With G0W0 from r2SCAN, we obtain for CsMg6Al5Te14 (space group P1) a min. E_g^dir (G0W0, r2SCAN start) of 3.66 eV and a r2SCAN-based G0W0 direct–fundamental gap difference of 0.04 eV.
With G0W0 from r2SCAN, we obtain for BaLaScZrO6 (space group C2/m) (start: r²SCAN) a min. E_g^dir (G0W0, r2SCAN start) of 5.72 eV and a r2SCAN-based G0W0 direct–fundamental gap difference of 0.00 eV.
With G0W0 from r2SCAN, we obtain for CdGa4ON4 (space group R3m) (start: r²SCAN) a min. E_g^dir (G0W0, r2SCAN start) of 1.80 eV and a r2SCAN-based G0W0 direct–fundamental gap difference of 0.00 eV.
Calculations on GeSiBr (space group P6_3/mmc) (start: r²SCAN) with G0W0 from r2SCAN yield a min. E_g^dir (G0W0, r2SCAN start) of 1.78 eV and a r2SCAN-based G0W0 direct–fundamental gap difference of 0.00 eV.